First-principles data

Crystal  Functional  Lattice constant a [Å]  Unit-cell parameter c [Å]  experimental value
rhombohedral InSe  optB88-vdW  4.082  25.224  a = 4 Å (rhombohedral, X-ray diffraction)